DFT results

We ran r²SCAN on Ca$_2$YAgHg$_2$O$_6$ (P2$_1$/m) and found that its magnetic moment is 0.00 μB/atom. When Pt6InSb (Fm-3m) is calculated with r²SCAN, the magnetic moment is 0.00 μB/atom. We ran optB86b-vdW on GaAlTe$_2$ (Cm) and found that its magnetic moment is 0.00 μB/atom. When LaY$_2$Ag$_3$F$_{12}$ (P$\bar{6}$) is calculated with r²SCAN, the magnetic moment is 0.00 μB/atom.